DFT results

crystal & symmetry & case & functional & result \\
\hline
(10$\bar{1}$) Sc$_{2}$Te$_{3}$ surface & P2$_{1}$/m & top layer Te, then Te and Sc & r2SCAN+rVV10 & change in distance of the outermost Te atoms from the slab midplane on relaxation 0.04 Å \\
Ni2Si & Pnma & (001) surface, ending in Ni over Si & r2SCAN & change in distance of the outermost Ni atoms from the slab midplane on relaxation -0.15 Å \\
(001) CrSe$_{3}$Sn surface & P2$_{1}$/m & top layer Se, then Se and Sn & r2SCAN+rVV10 & change in distance of the outermost Se atoms from the slab midplane on relaxation 0.01 Å \\
ZrRhSn & P-62m & (10-10) surface, ending in Zr over Rh & r2SCAN & change in distance of the outermost Zr atoms from the slab midplane on relaxation -0.24 Å \\
(010) GeMn$_{2}$S$_{4}$ surface & Pnma & top layer a half layer of Mn, then S & r2SCAN & change in distance of the outermost Mn atoms from the slab midplane on relaxation -0.30 Å \\
(101) Ag$_{2}$BaO$_{2}$ surface & I4$_{1}$/amd & top layer a half layer of Ag, then BaO & r2SCAN & change in distance of the outermost Ag atoms from the slab midplane on relaxation -0.70 Å \\
monoclinic CoGe & C2/m & (510) surface, ending in Ge over Ge and 4 Co & r2SCAN & change in distance of the outermost Ge atoms from the slab midplane on relaxation -0.09 Å \\
(100) calcium ferrite-type In$_{2}$O$_{4}$Sr surface & - & top layer Sr, then O & r2SCAN & change in distance of the outermost Sr atoms from the slab midplane on relaxation -0.22 Å \\
(010) F$_{5}$GaMg surface & C222$_{1}$ & top layer a half layer of F, then Ga & r2SCAN & change in distance of the outermost F atoms from the slab midplane on relaxation 0.30 Å \\
(10$\bar{1}$0) Al$_{3}$IrLa$_{3}$Si$_{2}$ surface & P$\bar{6}$2m & top layer La, then Si & r2SCAN & change in distance of the outermost La atoms from the slab midplane on relaxation -0.05 Å \\
Te3SeO8 & P-1 & (101) surface, ending in Te over O & r2SCAN+rVV10 & change in distance of the outermost Te atoms from the slab midplane on relaxation -0.46 Å \\
La3Cu2Al3 & Cmcm & (010) surface, ending in La over 2 La & r2SCAN & change in distance of the outermost La atoms from the slab midplane on relaxation -0.22 Å \\
(110) O$_{4}$SiV$_{2}$ surface & Pnma & top layer 2 O, then SiO & r2SCAN+U & change in distance of the outermost O atoms from the slab midplane on relaxation -0.41 Å \\
CO2 & P42/mnm & (100) surface, ending in O over C & r2SCAN+rVV10 & change in distance of the outermost O atoms from the slab midplane on relaxation 0.11 Å \\
SrRhSb & P21/c & (001) surface, ending in Sb over Sr & r2SCAN+rVV10 & change in distance of the outermost Sb atoms from the slab midplane on relaxation 0.41 Å \\
(100) AgMg$_{4}$Zr surface & P4/mmm & top layer a half layer of Mg$_{2}$Ag, then Mg$_{2}$Zr & r2SCAN & change in distance of the outermost Ag atoms from the slab midplane on relaxation -0.20 Å \\
(10$\bar{1}$7) N$_{2}$ScY surface & R$\bar{3}$m & top layer a half layer of Y, then N & r2SCAN & change in distance of the outermost Y atoms from the slab midplane on relaxation 0.01 Å \\
(210) GeTi surface & Pnma & top layer Ge, then Ti & r2SCAN & change in distance of the outermost Ge atoms from the slab midplane on relaxation 0.14 Å \\
VAuAl & P4/nmm & (101) surface, ending in Al over V & r2SCAN & change in distance of the outermost Al atoms from the slab midplane on relaxation -0.30 Å \\
ZnTa2N4 & Fd-3m & (110) surface, ending in half a plane of Ta over N & r2SCAN & change in distance of the outermost Ta atoms from the slab midplane on relaxation -0.18 Å \\
Sr3CuPtO6 & C2/c & (001) surface, ending in half a plane of O over half a plane of Pt, O, half a plane of O and Sr & r2SCAN & change in distance of the outermost O atoms from the slab midplane on relaxation -0.08 Å \\
(0001) DyOPZn surface & R$\bar{3}$m & top layer Zn, then P & r2SCAN & change in distance of the outermost Zn atoms from the slab midplane on relaxation -0.25 Å \\
(001) CaGe surface & Cmcm & top layer CaGe, then CaGe & r2SCAN & change in distance of the outermost Ca atoms from the slab midplane on relaxation 0.23 Å; change in distance of the outermost Ge atoms from the slab midplane on relaxation 0.12 Å \\
(001) RhZr surface & Cmcm & top layer RhZr, then RhZr & r2SCAN & change in distance of the outermost Rh atoms from the slab midplane on relaxation -0.14 Å \\